| Crystal | Symmetry | Method | D(EF) [per eV per atom] |
|---|---|---|---|
| K4Ag3F10 | I4/mmm | r²SCAN | 0.24 |
| Sr2Pt4Sn3As | P-4m2 | r²SCAN | 0.43 |
| Cu2PdIn | F-43m | r²SCAN | 0.32 |
| Pd5AuP | P4/mmm | r²SCAN | 0.41 |
| HfZrCN | R3m | r²SCAN | 0.23 |
| Sr2GaZrS5 | Cmc21 | r²SCAN | 0.22 |
| Co4Au2Si7 | C2/m | r²SCAN | 0.45 |
| NiPd5Se8 | F-43m | r²SCAN | 0.53 |
| LiCa2RuO6 | P21/c | r²SCAN | 0.39 |
| Sr2Pt6GeAs | C2/m | r²SCAN | 0.33 |
| CaIn2Ga2 | I4/mmm | r²SCAN | 0.24 |
| Zr5Co2Ge | I4/mcm | r²SCAN | 0.98 |
| Ti2NiB2 | Cmmm | r²SCAN | 0.55 |
| CaScZn4 | Pmmm | r²SCAN | 0.47 |
| IrZn4 | I4/m | r²SCAN | 0.31 |
| TmNi4In | F-43m | r²SCAN | 0.74 |
| TaNi6Sn | P4/mmm | r²SCAN | 0.51 |
| SrRh2Al5 | Immm | r²SCAN | 0.43 |
| Y5SnBi4 | I4/m | r2SCAN+rVV10 | 0.30 |
| RaSrAs6 | Cm | r2SCAN+rVV10 | 0.055 |
| LaMnGe2 | P21/m | r²SCAN | 0.53 |
| RaYbAgS3 | C2/m | r²SCAN | 0.80 |
| Mg5Ga4Al4 | I4/m | r²SCAN | 0.35 |
| Zr2V3Ru | P63/mmc | r²SCAN | 0.74 |
| Sc4CoRh2Ga | R-3m | r²SCAN | 0.43 |
| Sr2RhPt3Sn4 | P-4m2 | r²SCAN | 0.55 |
| TmPd2Ge | Pnma | r²SCAN | 0.29 |
| Zr4C2SbP | P-6m2 | r²SCAN | 0.54 |
| Ta6RhPt5 | Immm | r²SCAN | 0.53 |
| CoRhP | P4/nmm | r²SCAN | 0.55 |
| BaCaNiZn | R3m | r2SCAN+rVV10 | 0.60 |
| HfNi6Ga6 | Immm | r²SCAN | 0.53 |